First-principles data

formula  space group  theory  energy relative to the composition-weighted average of CuInSe2 and CuGaSe2 in their I-42m forms [meV per atom]
Cu2InGaSe4  I-4  OFR2  -4.385